Relaxed structures from a DFT study of AlCpI adsorbed on Al-terminated Ni2Al3(10-11)

They can include metastable forms and reference structures, such as a clean host or a free molecule. Learned potentials proposed many of the starting structures, and made any amorphous part.

A slab (Al61C5H5INi30), relaxed in rev-vdW-DF2 with the first 50 atoms held:
102
Lattice="11.7163 0 0 -5.5533 10.3166 0 0 0 27.5" pbc="T T F"
Al 5.361 1.13 6
Al 1.908 3.193 6
Al -1.546 5.256 6
Al 6.716 7.32 6
Al 3.262 9.383 6
Al 2.685 0.572 6.108
Al 8.154 1.882 6.054
Al -0.769 2.635 6.108
Al 4.7 3.946 6.054
Al 7.493 4.698 6.108
Al 1.246 6.009 6.054
Al 4.039 6.762 6.108
Al -2.208 8.072 6.054
Al 0.585 8.825 6.108
Al 6.055 10.136 6.054
Ni 9.837 0.777 7.418
Ni 6.383 2.841 7.418
Ni 2.929 4.904 7.418
Ni -0.524 6.967 7.418
Ni -3.978 9.031 7.418
Ni 7.162 0.221 7.528
Ni 3.708 2.284 7.528
Ni 0.254 4.348 7.528
Ni -3.2 6.411 7.528
Ni 5.063 8.474 7.528
Al 2.598 0.427 8.839
Al -0.856 2.49 8.839
Al 7.407 4.553 8.839
Al 3.953 6.617 8.839
Al 0.499 8.68 8.839
Al 5.391 1.179 8.892
Al 8.184 1.932 8.946
Al 1.937 3.243 8.892
Al 4.73 3.995 8.946
Al -1.517 5.306 8.892
Al 1.276 6.059 8.946
Al 6.746 7.369 8.892
Al -2.178 8.122 8.946
Al 3.292 9.433 8.892
Al 6.085 10.185 8.946
Ni 7.074 0.074 10.257
Ni 3.62 2.138 10.257
Ni 0.166 4.201 10.257
Ni -3.287 6.264 10.257
Ni 4.975 8.328 10.257
Ni 0.945 1.582 10.366
Ni 9.207 3.645 10.366
Ni 5.753 5.708 10.366
Ni 2.299 7.771 10.366
Ni -1.155 9.835 10.366
Al -2.255 7.991 11.634
Al 6.002 10.065 11.635
Al 2.599 0.437 11.698
Al 8.093 1.78 11.697
Al 4.644 3.869 11.654
Al 7.41 4.56 11.702
Al 1.195 5.901 11.664
Al 3.97 6.612 11.699
Al 0.514 8.724 11.704
Al 3.335 9.475 11.724
Al 5.406 1.238 11.754
Al -0.815 2.546 11.77
Al 1.964 3.264 11.836
Al -1.502 5.361 11.755
Al 6.764 7.411 11.778
Ni 2.208 7.62 13.113
Ni 9.851 0.847 13.205
Ni 0.823 1.401 13.229
Ni 9.126 3.463 13.16
Ni 5.66 5.515 13.236
Ni -0.446 7.065 13.21
Ni -1.272 9.655 13.185
Ni 6.452 2.929 13.282
Ni 2.967 4.996 13.291
Ni -3.915 9.109 13.277
Al 2.753 0.679 14.43
Al 5.43 1.084 14.429
Al 4.516 3.637 14.414
Al -1.39 5.168 14.42
Al 4.088 6.88 14.433
Al -2.347 7.73 14.393
Al 3.162 9.433 14.392
Al 5.836 9.814 14.367
Al 7.618 4.768 14.463
Al 6.735 7.289 14.484
Al 0.587 8.849 14.488
Al 1.837 3.206 14.622
Al 1.209 5.98 14.553
Al 8.076 1.78 14.676
Al -0.878 2.421 14.702
Al 0.258 4.219 16.46
C 8.683 2.176 16.598
C 10.23 2.266 16.711
H 10.695 1.338 17.081
C 8.235 3.515 17.076
H 7.184 3.826 17.105
H 8.25 1.361 17.214
I 1.484 6.602 17.276
C -1.185 3.49 17.621
C 9.248 4.238 17.625
H -2.585 5.23 18.069
H -0.831 3.26 18.643

A slab (Al61C5H5INi30), relaxed in rev-vdW-DF2 with the first 50 atoms held:
102
Lattice="11.7163 0 0 -5.5533 10.3166 0 0 0 27.5" pbc="T T F"
Al 5.361 1.13 6
Al 1.908 3.193 6
Al -1.546 5.256 6
Al 6.716 7.32 6
Al 3.262 9.383 6
Al 2.685 0.572 6.108
Al 8.154 1.882 6.054
Al -0.769 2.635 6.108
Al 4.7 3.946 6.054
Al 7.493 4.698 6.108
Al 1.246 6.009 6.054
Al 4.039 6.762 6.108
Al -2.208 8.072 6.054
Al 0.585 8.825 6.108
Al 6.055 10.136 6.054
Ni 9.837 0.777 7.418
Ni 6.383 2.841 7.418
Ni 2.929 4.904 7.418
Ni -0.524 6.967 7.418
Ni -3.978 9.031 7.418
Ni 7.162 0.221 7.528
Ni 3.708 2.284 7.528
Ni 0.254 4.348 7.528
Ni -3.2 6.411 7.528
Ni 5.063 8.474 7.528
Al 2.598 0.427 8.839
Al -0.856 2.49 8.839
Al 7.407 4.553 8.839
Al 3.953 6.617 8.839
Al 0.499 8.68 8.839
Al 5.391 1.179 8.892
Al 8.184 1.932 8.946
Al 1.937 3.243 8.892
Al 4.73 3.995 8.946
Al -1.517 5.306 8.892
Al 1.276 6.059 8.946
Al 6.746 7.369 8.892
Al -2.178 8.122 8.946
Al 3.292 9.433 8.892
Al 6.085 10.185 8.946
Ni 7.074 0.074 10.257
Ni 3.62 2.138 10.257
Ni 0.166 4.201 10.257
Ni -3.287 6.264 10.257
Ni 4.975 8.328 10.257
Ni 0.945 1.582 10.366
Ni 9.207 3.645 10.366
Ni 5.753 5.708 10.366
Ni 2.299 7.771 10.366
Ni -1.155 9.835 10.366
Al 8.11 1.805 11.627
Al 4.664 3.859 11.628
Al 1.175 5.924 11.63
Al 6.02 10.032 11.648
Al 5.431 1.215 11.743
Al -0.843 2.518 11.704
Al 1.962 3.293 11.736
Al 3.968 6.629 11.686
Al -2.283 7.978 11.705
Al 0.498 8.692 11.681
Al 3.313 9.48 11.73
Al 2.615 0.459 11.761
Al 7.448 4.616 11.776
Al -1.498 5.336 11.819
Al 6.762 7.401 11.838
Ni 0.833 1.416 13.145
Ni 2.205 7.598 13.111
Ni -1.239 9.698 13.148
Ni 9.88 0.841 13.185
Ni 6.426 2.893 13.225
Ni 9.084 3.465 13.223
Ni 2.96 4.99 13.219
Ni 5.648 5.509 13.201
Ni -0.471 7.053 13.228
Ni -3.924 9.11 13.334
Al 5.371 1.104 14.44
Al 8.011 1.568 14.39
Al 1.792 3.238 14.407
Al 4.48 3.628 14.376
Al 1.123 5.84 14.42
Al 4.041 6.779 14.424
Al 0.66 8.879 14.413
Al 3.318 9.316 14.408
Al -0.791 2.595 14.489
Al 5.902 9.996 14.485
Al 2.731 0.69 14.609
Al -1.477 5.196 14.584
Al 6.63 7.355 14.605
Al -2.153 8.024 14.61
Al 7.387 4.534 14.653
C -2.367 5.813 16.323
C 7.841 5.428 16.4
C 7.093 6.783 16.512
C -2.316 7.357 16.524
Al -3.8 9.627 16.526
H 6.135 6.692 17.05
H -1.806 5.294 17.123
H -1.421 7.684 17.081
C -3.641 7.752 17.187
I 11.181 0.644 17.284
H 7.654 4.784 17.281
H -3.627 7.626 18.289

A slab (Al61C5H5INi30), relaxed in rev-vdW-DF2 with the first 50 atoms held:
102
Lattice="11.7163 0 0 -5.5533 10.3166 0 0 0 27.5" pbc="T T F"
Al 5.361 1.13 6
Al 1.908 3.193 6
Al -1.546 5.256 6
Al 6.716 7.32 6
Al 3.262 9.383 6
Al 2.685 0.572 6.108
Al 8.154 1.882 6.054
Al -0.769 2.635 6.108
Al 4.7 3.946 6.054
Al 7.493 4.698 6.108
Al 1.246 6.009 6.054
Al 4.039 6.762 6.108
Al -2.208 8.072 6.054
Al 0.585 8.825 6.108
Al 6.055 10.136 6.054
Ni 9.837 0.777 7.418
Ni 6.383 2.841 7.418
Ni 2.929 4.904 7.418
Ni -0.524 6.967 7.418
Ni -3.978 9.031 7.418
Ni 7.162 0.221 7.528
Ni 3.708 2.284 7.528
Ni 0.254 4.348 7.528
Ni -3.2 6.411 7.528
Ni 5.063 8.474 7.528
Al 2.598 0.427 8.839
Al -0.856 2.49 8.839
Al 7.407 4.553 8.839
Al 3.953 6.617 8.839
Al 0.499 8.68 8.839
Al 5.391 1.179 8.892
Al 8.184 1.932 8.946
Al 1.937 3.243 8.892
Al 4.73 3.995 8.946
Al -1.517 5.306 8.892
Al 1.276 6.059 8.946
Al 6.746 7.369 8.892
Al -2.178 8.122 8.946
Al 3.292 9.433 8.892
Al 6.085 10.185 8.946
Ni 7.074 0.074 10.257
Ni 3.62 2.138 10.257
Ni 0.166 4.201 10.257
Ni -3.287 6.264 10.257
Ni 4.975 8.328 10.257
Ni 0.945 1.582 10.366
Ni 9.207 3.645 10.366
Ni 5.753 5.708 10.366
Ni 2.299 7.771 10.366
Ni -1.155 9.835 10.366
Al 8.115 1.798 11.644
Al 4.642 3.867 11.646
Al 1.184 5.939 11.648
Al 6.027 10.051 11.642
Al 5.424 1.231 11.738
Al -0.836 2.507 11.713
Al 7.43 4.587 11.719
Al 3.961 6.647 11.714
Al 6.762 7.417 11.744
Al -2.268 7.97 11.677
Al 0.523 8.713 11.735
Al 3.341 9.48 11.747
Al 2.638 0.49 11.766
Al 1.951 3.297 11.764
Al -1.488 5.341 11.766
Ni 0.855 1.396 13.229
Ni 6.43 2.932 13.241
Ni 9.094 3.446 13.209
Ni 5.646 5.527 13.183
Ni 2.177 7.593 13.226
Ni -3.918 9.096 13.185
Ni -1.255 9.647 13.167
Ni 9.91 0.867 13.264
Ni 2.971 5.004 13.265
Ni -0.499 7.058 13.258
Al 5.293 1.128 14.406
Al 7.952 1.565 14.408
Al 4.56 3.714 14.436
Al 1.05 5.721 14.426
Al 6.78 7.281 14.424
Al 3.262 9.376 14.43
Al 5.928 9.841 14.409
Al -0.704 2.74 14.456
Al 1.959 3.143 14.458
Al 7.506 4.72 14.497
Al -1.616 5.283 14.461
Al 4.104 6.845 14.462
Al -2.309 7.934 14.618
Al 0.577 8.828 14.582
Al 2.672 0.49 14.657
Al -2.692 9.244 16.911
I 0.615 8.608 17.25
H 6.031 9.205 17.586
C -4.718 9.224 18.083
H 1.26 1.096 18.281
H 7.502 7.046 18.254
C -3.945 8.083 18.439
C 1.563 0.067 18.458
C -2.737 8.537 19.036
C -2.759 9.966 19.037
H 3.584 0.299 19.408
H -1.924 7.912 19.395

A slab (Al61C5H5INi30), relaxed in rev-vdW-DF2 with the first 50 atoms held:
102
Lattice="11.7163 0 0 -5.5533 10.3166 0 0 0 27.5" pbc="T T F"
Al 5.361 1.13 6
Al 1.908 3.193 6
Al -1.546 5.256 6
Al 6.716 7.32 6
Al 3.262 9.383 6
Al 2.685 0.572 6.108
Al 8.154 1.882 6.054
Al -0.769 2.635 6.108
Al 4.7 3.946 6.054
Al 7.493 4.698 6.108
Al 1.246 6.009 6.054
Al 4.039 6.762 6.108
Al -2.208 8.072 6.054
Al 0.585 8.825 6.108
Al 6.055 10.136 6.054
Ni 9.837 0.777 7.418
Ni 6.383 2.841 7.418
Ni 2.929 4.904 7.418
Ni -0.524 6.967 7.418
Ni -3.978 9.031 7.418
Ni 7.162 0.221 7.528
Ni 3.708 2.284 7.528
Ni 0.254 4.348 7.528
Ni -3.2 6.411 7.528
Ni 5.063 8.474 7.528
Al 2.598 0.427 8.839
Al -0.856 2.49 8.839
Al 7.407 4.553 8.839
Al 3.953 6.617 8.839
Al 0.499 8.68 8.839
Al 5.391 1.179 8.892
Al 8.184 1.932 8.946
Al 1.937 3.243 8.892
Al 4.73 3.995 8.946
Al -1.517 5.306 8.892
Al 1.276 6.059 8.946
Al 6.746 7.369 8.892
Al -2.178 8.122 8.946
Al 3.292 9.433 8.892
Al 6.085 10.185 8.946
Ni 7.074 0.074 10.257
Ni 3.62 2.138 10.257
Ni 0.166 4.201 10.257
Ni -3.287 6.264 10.257
Ni 4.975 8.328 10.257
Ni 0.945 1.582 10.366
Ni 9.207 3.645 10.366
Ni 5.753 5.708 10.366
Ni 2.299 7.771 10.366
Ni -1.155 9.835 10.366
Al 8.106 1.796 11.642
Al 4.635 3.868 11.646
Al -2.244 7.979 11.637
Al 5.999 10.048 11.626
Al 2.607 0.436 11.693
Al -0.832 2.53 11.736
Al 7.416 4.565 11.712
Al 1.182 5.912 11.658
Al 3.973 6.632 11.71
Al 0.504 8.704 11.7
Al 5.412 1.226 11.769
Al 1.958 3.272 11.802
Al -1.504 5.338 11.821
Al 6.777 7.406 11.767
Al 3.311 9.47 11.754
Ni 2.204 7.608 13.138
Ni 9.867 0.824 13.225
Ni 0.825 1.389 13.164
Ni 9.119 3.449 13.215
Ni 5.659 5.516 13.208
Ni -0.46 7.058 13.242
Ni -1.276 9.674 13.184
Ni 6.415 2.931 13.282
Ni 2.953 5 13.255
Ni -3.913 9.104 13.258
Al 2.706 0.664 14.441
Al 7.982 1.597 14.411
Al 4.486 3.675 14.423
Al -2.344 7.793 14.412
Al 5.899 9.85 14.394
Al 5.336 1.113 14.471
Al 1.809 3.21 14.548
Al 7.562 4.758 14.47
Al 4.071 6.807 14.478
Al 6.72 7.295 14.466
Al 0.609 8.882 14.46
Al 3.248 9.347 14.459
Al -0.816 2.487 14.566
Al -1.503 5.229 14.591
Al 1.185 5.947 14.553
Al 0.098 4.183 16.402
H 10.973 0.017 17.009
I 1.545 6.362 17.333
C -0.414 0.991 17.38
H 9.404 2.16 17.369
C 10.479 2.112 17.541
H 1.753 0.64 17.82
C 0.89 1.304 17.848
C -0.443 3.168 18.142
C 0.885 2.611 18.329
H 1.725 3.138 18.779
H -0.868 3.954 18.771
